Compound & Symmetry & Method & Remark & Result \\
\hline
Ba2AlNbO6 & Fm-3m & N12-SX & doubtful & hole eff. mass (directional harmonic avg.) 1.258 m0 \\
ScAuO2 & R-3m & SCAN+rVV10 & - & hole eff. mass (directional harmonic avg.) 0.347 m0 \\
Mg3ZnS2Te2 & C2 & GGA-PBEsol & - & hole eff. mass (directional harmonic avg.) 0.551 m0; VRH shear modulus G 16.70 GPa; VRH-averaged elastic modulus E 45.01 GPa; Γ-point frequency of the computational cell's topmost phonon branch 334.4 cm^-1; alloy formation enthalpy from the I-42d parent compounds Mg2STe and Zn2STe 8.658 meV/atom; Poisson's ratio ν_H in the Hill approximation 0.348 \\
CuC2N3 & Cmcm & TPSS & doubtful & hole eff. mass (directional harmonic avg.) 1.067 m0 \\
LiAlSnPbO6 & R3 & r2SCAN-L & doubtful & hole eff. mass (directional harmonic avg.) 2.249 m0 \\
GeSeSO8 & Cm & r2SCAN+D3(BJ) & doubtful & hole eff. mass (directional harmonic avg.) 3.710 m0 \\
Ba2PtSe & R-3m & r²SCAN & - & hole eff. mass (directional harmonic avg.) 0.369 m0 \\
ScSbTi4O11 & Cm & r²SCAN & - & hole eff. mass (directional harmonic avg.) 1.977 m0; Γ-point frequency of the computational cell's topmost phonon branch 933.5 cm^-1 \\
K3Ag2AuF6 & C2/m & GGA-PBEsol & doubtful & hole eff. mass (directional harmonic avg.) 7.136 m0 \\
Ba2ZrS2Se2 & I4/mmm & TASK & doubtful & hole eff. mass (directional harmonic avg.) 0.696 m0 \\
SnPtS4 & Imma & r²SCAN & - & hole eff. mass (directional harmonic avg.) 0.685 m0; VRH shear modulus G 32.07 GPa; VRH-averaged elastic modulus E 79.39 GPa; Poisson's ratio ν_H in the Hill approximation 0.238; longitudinal acoustic velocity (polycrystalline average) 4.116 km s⁻¹ \\
CaIn2O4 & Fd-3m & HSE & doubtful & hole eff. mass (directional harmonic avg.) 1.722 m0 \\